First-principles data

CoSnO3 in R-3 by PBEsol -> V/N 11.2 A^3/atom
Cs2KOI in P4/mmm by PBEsol+D4 -> orientationally averaged effective hole mass (harmonic average) 0.851 m₀, Voigt–Reuss–Hill shear modulus 11.04 GPa, E_VRH 27.81 GPa, highest Γ-point phonon frequency of the simulation cell 198.5 cm-1, Poisson's ratio νH in the Hill approximation 0.259, longitudinal sound speed in the polycrystalline material 2.831 km/s